{"formula": "hydroxylated monoclinic HfO2(-111) slab carrying 2.3 terminal OH groups, 2.3 bridging OH groups and 2.3 H2O molecules per square nanometer of surface", "case": "C atom (bonded to H and 2 C; one of 3 alike) of intact adsorbed pyridine, coverage = 0.76/nm2", "xc": "r2SCAN ΔSCF on r2SCAN+rVV10 geometries", "remark": "its lab check passed, but had no case like this", "EB(C 1s) (adsorbate-free surface E_vac = 0, calibrated to one experimental line) [eV]": 290.65}
{"formula": "(OH + H)/Si(100)-(2×1) (one pair per dimer, all OH on one side of the row)", "case": "C atom (in C12H31MoN4; bonded to 3 H and N; C-N 1.47 Å; one of 2 alike) of reacted Mo(NtBu)2(NMe2)2 (turned into C12H31MoN4 (with H from the slab, on O)), coverage = 0.42/nm2", "xc": "HSE06 ΔSCF on r2SCAN+rVV10 geometries", "remark": "not checked against measurements; the surface is metastable, as it has a lower form; other products may be lower", "ΔBE(C 1s) relative to C bonded to 3 H and N in vapor-phase Mo(NtBu)2(NMe2)2 [eV]": -0.78}
{"formula": "the gas-phase abstraction Sc(Me-amd)Cp2 + H → Sc(CH3NC(CH3)NCH2)Cp2 + H2", "case": "Me-amd: N,N'-dimethylacetamidinate", "xc": "ωB97X-D3(BJ)", "ΔrS(298 K, 1 bar) [J/(mol K)]": 8.3, "zero-point energy correction to the reaction enthalpy [kJ/mol]": -8.4}
{"formula": "a-InGaZnO4 (low density, 5.53 g/cc)", "case": "In atom (neighbours O at 2.04, 2.13, 2.13, 2.17 and 2.17 Å; nearest metal Zn at 3.01 Å; 4.26 Å from the defect) at an O vacancy with one H 2.6 Å away (charge 0; as H on metal; the missing O was bonded to 1 Ga and 3 Zn; the metals nearest to the vacant site are Ga at 2.0 Å, Zn at 2.3 Å, Zn at 2.6 Å, Zn at 2.8 Å and Zn at 3.3 Å)", "xc": "HSE06 on r2SCAN geometries", "remark": "not checked against measurements; a learned potential made the glass; the structure isn't a minimum in HSE06; it may ionize in a larger cell; this method's Ga and In couplings were 30 to 70% too small in two measured radicals; the isotropic part lacks core polarization; this form is never the stable one in HSE06", "Fermi contact term for ¹¹⁵In [MHz]": 281, "smallest-magnitude principal value of the ¹¹⁵In hyperfine tensor [MHz]": 278, "¹¹⁵In hyperfine coupling tensor principal component (intermediate in magnitude) [MHz]": 279, "principal value of A(¹¹⁵In) with the largest magnitude [MHz]": 287}